crystal, system, functional, shortest bond from adsorbate Hf to surface W [Å]
Hf(OtBu)4 adsorbed on bare W(110), molecularly adsorbed at 0.67 per nm², rev-vdW-DF2, 2.78